Calculated properties

Compound & System & Functional & Remark & Result \\
\hline
Si(110) surface covered with adsorbed chlorine & reaction GeH4(g) + Cl* → H* + GeH3Cl(g) (exchange with a surface group; the two bonds swap partners) at a surface Si atom, 1.25 nm² surface cell & transition-state theory on ωB97M-V//r2SCAN+rVV10 with a CCSD(T) cluster correction & not checked against measurements; includes the strain of a crowded layer & log10 of the rate in s⁻¹ per unoccupied site for gas-phase reactant at 1 Torr crossing the barrier at 400 °C -15.5; log10 of the rate in s⁻¹ per unoccupied site for gas-phase reactant at 1 Torr crossing the barrier at 600 °C -11.3; log10 of the rate in s⁻¹ per unoccupied site for gas-phase reactant at 1 Torr crossing the barrier at 800 °C -8.7; log10 of the rate in s⁻¹ per unoccupied site for gas-phase reactant at 1 Torr crossing the barrier at 1000 °C -6.8; log10 of the rate constant in s⁻¹ from the adsorbed state at 400 °C -8.2 \\
α-cristobalite SiO2(101) with 4.9 single silanols per nm² & reaction O-Ta(NMe2)4* + H → O-Ta(NMe2)3(NMeCH2)* + H2 (hydrogen abstraction by a radical; following O-H* + Ta(NMe2)5 → O-Ta(NMe2)4* + HNMe2; the grafted Ta is bonded to one O of the surface), 1.63 nm² cell & transition-state theory on ωB97M-V//r2SCAN+rVV10 & not checked against measurements & log10 of the rate in s⁻¹ per unoccupied site for gas-phase reactant at 1 Torr crossing the barrier at 100 °C 2.8; log10 of the rate in s⁻¹ per unoccupied site for gas-phase reactant at 1 Torr crossing the barrier at 200 °C 3.3; log10 of the rate in s⁻¹ per unoccupied site for gas-phase reactant at 1 Torr crossing the barrier at 300 °C 3.7; log10 of the rate in s⁻¹ per unoccupied site for gas-phase reactant at 1 Torr crossing the barrier at 400 °C 3.9 \\
otherwise H-covered Si(001)-2×1 & reaction Si2H6(g) → Si2H5* + H* (dissociative adsorption; Si2H5 goes to the Ge atom and H to the Si atom) at the two atoms of one dimer (bare Si and bare Ge), 2.36 nm² cell & transition-state theory on RPBE//r2SCAN+rVV10 & r2SCAN+rVV10 missed its lab check on barriers & log10 of the rate in s⁻¹ per unoccupied site for gas-phase reactant at 1 Torr crossing the barrier at 400 °C -1.8; log10 of the rate in s⁻¹ per unoccupied site for gas-phase reactant at 1 Torr crossing the barrier at 600 °C -0.9; log10 of the rate in s⁻¹ per unoccupied site for gas-phase reactant at 1 Torr crossing the barrier at 800 °C -0.4; log10 of the rate in s⁻¹ per unoccupied site for gas-phase reactant at 1 Torr crossing the barrier at 1000 °C 0.1 \\
Ge(100)-2×1 with the dangling bond of every dimer atom saturated by one H & etch step (*Ge)2(*GeH)GeH + H2(g) → (*Ge)(*GeH)GeH2 + *GeH (H2 breaking the Ge-Ge back bond), 1.28 nm² surface cell & transition-state theory on RPBE//r2SCAN+rVV10 & r2SCAN+rVV10 missed its lab check on barriers & log10 of the forward rate per vacant site (s⁻¹) from the gas at a reactant partial pressure of 1 Torr and 25 °C -34.5; log10 of the forward rate per vacant site (s⁻¹) from the gas at a reactant partial pressure of 1 Torr and 250 °C -17.4; log10 of the forward rate per vacant site (s⁻¹) from the gas at a reactant partial pressure of 1 Torr and 600 °C -8.2 \\
β-Si3N4(0001) with 6.0 NH2 and 6.0 NH per nm² & etch step (*N)2(*NH)Si(NH2) + FNO(g) → (*N)2(*NH)SiF + NH2(NO)(g) (FNO replacing NH2), 1.50 nm² cell & transition-state theory on rev-vdW-DF2//r2SCAN+rVV10 & r2SCAN+rVV10 missed its lab check on barriers; a lower path may exist & base-10 logarithm of the forward rate per unoccupied site in s⁻¹, from the gas at 1 Torr, 25 °C -7.8; base-10 logarithm of the forward rate per unoccupied site in s⁻¹, from the gas at 1 Torr, 250 °C -4.3; base-10 logarithm of the forward rate per unoccupied site in s⁻¹, from the gas at 1 Torr, 600 °C -2.3; log10 of the rate constant (s⁻¹) from the adsorbed state at 25 °C -2.8; log10 of the rate constant (s⁻¹) from the adsorbed state at 250 °C 3.2; log10 of the rate constant (s⁻¹) from the adsorbed state at 600 °C 6.4 \\
GaN(101̄0) with all outermost Ga and N atoms singly capped by F and H respectively & etch step *NH + HCl(g) → Cl (on 1 Ga) + *NH-H (HCl splitting its H-Cl bond), 0.99 nm² surface cell & transition-state theory on RPBE//r2SCAN+rVV10 & not checked against measurements & log10 of the forward rate per vacant site (s⁻¹) from the gas at a reactant partial pressure of 1 Torr and 25 °C -33.7; log10 of the forward rate per vacant site (s⁻¹) from the gas at a reactant partial pressure of 1 Torr and 250 °C -18.2; log10 of the forward rate per vacant site (s⁻¹) from the gas at a reactant partial pressure of 1 Torr and 600 °C -9.9 \\
H-covered 4H-SiC(000-1) with bilayer steps & reaction SiCl2(g) + H* → SiHCl2* (insertion in a surface bond) at a surface Si atom at a step's edge, 2.62 nm² cell & transition-state theory on ωB97M-V//r2SCAN+rVV10 with a CCSD(T) cluster correction & not checked against measurements & log10 of the rate in s⁻¹ per unoccupied site for gas-phase reactant at 1 Torr crossing the barrier at 1100 °C -0.1; log10 of the rate in s⁻¹ per unoccupied site for gas-phase reactant at 1 Torr crossing the barrier at 1350 °C 0.3; log10 of the rate in s⁻¹ per unoccupied site for gas-phase reactant at 1 Torr crossing the barrier at 1600 °C 0.6; log10 of the rate constant in s⁻¹ from the adsorbed state at 1100 °C 8.7; log10 of the rate constant in s⁻¹ from the adsorbed state at 1350 °C 9.3; log10 of the rate constant in s⁻¹ from the adsorbed state at 1600 °C 9.7 \\
clean (001) surface of germanium with 2×1 periodicity & reaction GeH4(g) → GeH3* + H* (dissociative adsorption; GeH3 goes to the P atom and H to the Ge atom) at the two atoms of one dimer (bare Ge and bare P), 2.56 nm² surface cell & transition-state theory on rev-vdW-DF2//r2SCAN+rVV10 & r2SCAN+rVV10 missed its lab check on barriers & log10 of the rate in s⁻¹ per unoccupied site for gas-phase reactant at 1 Torr crossing the barrier at 300 °C -0.1; log10 of the rate in s⁻¹ per unoccupied site for gas-phase reactant at 1 Torr crossing the barrier at 400 °C 0.3; log10 of the rate in s⁻¹ per unoccupied site for gas-phase reactant at 1 Torr crossing the barrier at 500 °C 0.6; log10 of the rate constant in s⁻¹ from the adsorbed state at 300 °C 7.6; log10 of the rate constant in s⁻¹ from the adsorbed state at 400 °C 8.2; log10 of the rate constant in s⁻¹ from the adsorbed state at 500 °C 8.7 \\
pristine monoclinic HfO₂(1̄11) & etch step CF3I(g) → CF3 (on 1 Hf and 1 O) + I (on 2 Hf) (CF3I breaking its C-I bond), 1.31 nm² surface cell & transition-state theory on r2SCAN+rVV10 & not checked against measurements & base-10 logarithm of the forward rate per unoccupied site in s⁻¹, from the gas at 1 Torr, 25 °C -18.8; base-10 logarithm of the forward rate per unoccupied site in s⁻¹, from the gas at 1 Torr, 250 °C -10.2; base-10 logarithm of the forward rate per unoccupied site in s⁻¹, from the gas at 1 Torr, 600 °C -5.4; log10 of the rate constant (s⁻¹) from the adsorbed state at 25 °C -18.8; log10 of the rate constant (s⁻¹) from the adsorbed state at 250 °C -5.2; log10 of the rate constant (s⁻¹) from the adsorbed state at 600 °C 2.0 \\
clean Ge0.875Sn0.125(001)-2×1, strained to the lattice of Ge (−1.9%) & reaction SiH4(g) → SiH3* + H* (dissociative adsorption) at the two atoms of one dimer (bare Ge and bare Ge), 2.56 nm² cell & transition-state theory on r2SCAN+rVV10 & this method missed its lab check on barriers; one random arrangement of the alloy & log10 of the rate in s⁻¹ per unoccupied site for gas-phase reactant at 1 Torr crossing the barrier at 300 °C 0.9; log10 of the rate in s⁻¹ per unoccupied site for gas-phase reactant at 1 Torr crossing the barrier at 400 °C 1.3; log10 of the rate in s⁻¹ per unoccupied site for gas-phase reactant at 1 Torr crossing the barrier at 500 °C 1.6; log10 of the rate constant in s⁻¹ from the adsorbed state at 300 °C 7.5; log10 of the rate constant in s⁻¹ from the adsorbed state at 400 °C 8.2; log10 of the rate constant in s⁻¹ from the adsorbed state at 500 °C 8.7 \\
otherwise clean GaAs(111)A-2×2 & reaction AsH3(g) + CH3* → AsH2* + CH4(g) (exchange with a surface group; the molecule's H atom bonds to the surface group's C atom, and the rest of the molecule stays on the surface) at a surface Ga atom, co-adsorbed H on an adjacent As, slab supercell with 1.66 nm² surface area per side & transition-state theory on r2SCAN+rVV10 & not checked against measurements & log10 of the rate in s⁻¹ per unoccupied site for gas-phase reactant at 1 Torr crossing the barrier at 400 °C -1.9; log10 of the rate in s⁻¹ per unoccupied site for gas-phase reactant at 1 Torr crossing the barrier at 550 °C -1.1; log10 of the rate in s⁻¹ per unoccupied site for gas-phase reactant at 1 Torr crossing the barrier at 700 °C -0.6; log10 of the rate constant in s⁻¹ from the adsorbed state at 400 °C 4.7; log10 of the rate constant in s⁻¹ from the adsorbed state at 550 °C 6.0; log10 of the rate constant in s⁻¹ from the adsorbed state at 700 °C 6.9 \\
H-precovered Si(001)-(2×1), reaction site excepted, with one As atom in the subsurface directly under the site & reaction Ge2H6(g) → GeH3* + GeH3* (dissociative adsorption) at the two atoms of one dimer (bare Si and bare Si), 2.36 nm² surface cell & transition-state theory on rev-vdW-DF2//r2SCAN+rVV10 & r2SCAN+rVV10 missed its lab check on barriers & log10 of the rate in s⁻¹ per unoccupied site for gas-phase reactant at 1 Torr crossing the barrier at 400 °C -0.2; log10 of the rate in s⁻¹ per unoccupied site for gas-phase reactant at 1 Torr crossing the barrier at 600 °C 0.4; log10 of the rate in s⁻¹ per unoccupied site for gas-phase reactant at 1 Torr crossing the barrier at 800 °C 0.8; log10 of the rate in s⁻¹ per unoccupied site for gas-phase reactant at 1 Torr crossing the barrier at 1000 °C 1.1; log10 of the rate constant in s⁻¹ from the adsorbed state at 400 °C 7.8; log10 of the rate constant in s⁻¹ from the adsorbed state at 600 °C 8.9 \\